Computed values

With HSE, we obtain for the complex formed by a Be-for-Si substitution and H in an interstitial position in 4H-silicon carbide (P6_3mc, No. 186) (4H, defect at Si(k), charge state 0 with S = 1/2, symmetry close to C1) a net spin on all the Be atoms of 0.05 electrons, a net spin on all the C atoms of 0.91 electrons, a net spin on all the H atoms of 0.01 electrons and a net spin on all the Si atoms of 0.03 electrons. Calculations on the complex formed by a substitutional Be impurity and a substitutional Mg impurity in diamond (carbon) (Q = -1, S = 1/2, point group ~Cs) with PBEsol on HSE06 geometries yield a net spin on all the Be atoms of 0.00 electrons, a net spin on all the C atoms of 0.94 electrons and a net spin on all the Mg atoms of 0.05 electrons.